When RbCsTeSe (space group P3m1) is calculated with r2SCAN+rVV10, the Se c-axis RMS displacement at 298 K is 0.163 angstrom and the rms displacement of Se perpendicular to c at 298 K is 0.179 angstrom.
We ran r²SCAN on YAM (Al<sub>2</sub>Y<sub>4</sub>O<sub>9</sub>) and found that its rms displacement of Y along the a axis at 298 K is 0.063 angstrom, its rms displacement of Y along the b axis at 298 K is 0.066 angstrom, its Y c-axis RMS displacement at 298 K is 0.072 angstrom, its rms displacement of Al along the a axis at 298 K is 0.064 angstrom, its rms displacement of Al along the b axis at 298 K is 0.063 angstrom and its Al c-axis RMS displacement at 298 K is 0.063 angstrom.
When U<sub>2</sub>SiO<sub>8</sub>·2H<sub>2</sub>O (space group Fddd) is calculated with r²SCAN, the rms displacement of Si along the a axis at 298 K is 0.089 angstrom, the rms displacement of Si along the b axis at 298 K is 0.069 angstrom, the Si c-axis RMS displacement at 298 K is 0.071 angstrom, the rms displacement of O along the a axis at 298 K is 0.125 angstrom, the rms displacement of O along the b axis at 298 K is 0.130 angstrom and the O c-axis RMS displacement at 298 K is 0.112 angstrom.
We ran r2SCAN+U on Cr<sub>8</sub>Fe<sub>3</sub>MgO<sub>16</sub> (space group P-4m2) and found that its O c-axis RMS displacement at 298 K is 0.068 angstrom and its rms displacement of O perpendicular to c at 298 K is 0.068 angstrom.
When Mg<sub>2</sub>TeSe (space group P3m1) is calculated with r2SCAN+rVV10, the Mg c-axis RMS displacement at 298 K is 0.136 angstrom, the rms displacement of Mg perpendicular to c at 298 K is 0.133 angstrom, the Te c-axis RMS displacement at 298 K is 0.126 angstrom, the rms displacement of Te perpendicular to c at 298 K is 0.128 angstrom, the Se c-axis RMS displacement at 298 K is 0.121 angstrom and the rms displacement of Se perpendicular to c at 298 K is 0.118 angstrom.
We ran r2SCAN+rVV10 on AlInSrTe<sub>4</sub> (space group P4/nbm) and found that its Te c-axis RMS displacement at 298 K is 0.115 angstrom and its rms displacement of Te perpendicular to c at 298 K is 0.120 angstrom.
We ran r2SCAN+U on Sr2MnSbO6 (space group I4/m) and found that its O c-axis RMS displacement at 298 K is 0.096 angstrom and its rms displacement of O perpendicular to c at 298 K is 0.085 angstrom.
We ran r²SCAN on K<sub>5</sub>Rb<sub>3</sub>H<sub>8</sub> (space group R-3m) and found that its Rb c-axis RMS displacement at 298 K is 0.166 angstrom, its rms displacement of Rb perpendicular to c at 298 K is 0.165 angstrom, its K c-axis RMS displacement at 298 K is 0.166 angstrom, its rms displacement of K perpendicular to c at 298 K is 0.167 angstrom, its H c-axis RMS displacement at 298 K is 0.208 angstrom and its rms displacement of H perpendicular to c at 298 K is 0.209 angstrom.
We ran r2SCAN+rVV10 on Ba2Ca2BiSbO (space group I4mm) and found that its Ba c-axis RMS displacement at 298 K is 0.113 angstrom, its rms displacement of Ba perpendicular to c at 298 K is 0.098 angstrom, its Ca c-axis RMS displacement at 298 K is 0.100 angstrom, its rms displacement of Ca perpendicular to c at 298 K is 0.100 angstrom, its Bi c-axis RMS displacement at 298 K is 0.097 angstrom and its rms displacement of Bi perpendicular to c at 298 K is 0.093 angstrom.
We ran r²SCAN on B-type Eu<sub>2</sub>O<sub>3</sub> and found that its rms displacement of Eu along the a axis at 298 K is 0.084 angstrom, its rms displacement of Eu along the b axis at 298 K is 0.069 angstrom, its Eu c-axis RMS displacement at 298 K is 0.080 angstrom, its rms displacement of O along the a axis at 298 K is 0.113 angstrom, its rms displacement of O along the b axis at 298 K is 0.089 angstrom and its O c-axis RMS displacement at 298 K is 0.101 angstrom.
We ran r²SCAN on SnGa<sub>2</sub>MgN<sub>4</sub> (space group I-42m) and found that its Mg c-axis RMS displacement at 298 K is 0.072 angstrom, its rms displacement of Mg perpendicular to c at 298 K is 0.069 angstrom, its Ga c-axis RMS displacement at 298 K is 0.063 angstrom, its rms displacement of Ga perpendicular to c at 298 K is 0.063 angstrom, its Sn c-axis RMS displacement at 298 K is 0.059 angstrom and its rms displacement of Sn perpendicular to c at 298 K is 0.061 angstrom.
When Mo<sub>2</sub>NdTlO<sub>8</sub> (space group P4/nnc) is calculated with r²SCAN, the Tl c-axis RMS displacement at 298 K is 0.168 angstrom, the rms displacement of Tl perpendicular to c at 298 K is 0.169 angstrom, the Nd c-axis RMS displacement at 298 K is 0.079 angstrom, the rms displacement of Nd perpendicular to c at 298 K is 0.080 angstrom, the Mo c-axis RMS displacement at 298 K is 0.077 angstrom and the rms displacement of Mo perpendicular to c at 298 K is 0.088 angstrom.
We ran r²SCAN on γ-Zn<sub>3</sub>P<sub>2</sub>O<sub>8</sub> and found that its rms displacement of Zn along the a axis at 298 K is 0.094 angstrom, its rms displacement of Zn along the b axis at 298 K is 0.090 angstrom, its Zn c-axis RMS displacement at 298 K is 0.101 angstrom, its rms displacement of P along the a axis at 298 K is 0.073 angstrom, its rms displacement of P along the b axis at 298 K is 0.081 angstrom and its P c-axis RMS displacement at 298 K is 0.085 angstrom.
When VLa<sub>4</sub>OSe<sub>6</sub> (space group P6<sub>3</sub>mc) is calculated with r²SCAN, the Se c-axis RMS displacement at 298 K is 0.099 angstrom and the rms displacement of Se perpendicular to c at 298 K is 0.105 angstrom.
When double perovskite UMnSr<sub>2</sub>O<sub>6</sub> is calculated with r2SCAN+U, the rms displacement of Sr along the a axis at 298 K is 0.088 angstrom, the rms displacement of Sr along the b axis at 298 K is 0.090 angstrom, the Sr c-axis RMS displacement at 298 K is 0.089 angstrom, the rms displacement of Mn along the a axis at 298 K is 0.077 angstrom, the rms displacement of Mn along the b axis at 298 K is 0.076 angstrom and the Mn c-axis RMS displacement at 298 K is 0.075 angstrom.
We ran r²SCAN on Al<sub>2</sub>CoSi<sub>2</sub> (space group C2/m) and found that its rms displacement of Co along the a axis at 298 K is 0.066 angstrom, its rms displacement of Co along the b axis at 298 K is 0.066 angstrom, its Co c-axis RMS displacement at 298 K is 0.064 angstrom, its rms displacement of Al along the a axis at 298 K is 0.074 angstrom, its rms displacement of Al along the b axis at 298 K is 0.083 angstrom and its Al c-axis RMS displacement at 298 K is 0.094 angstrom.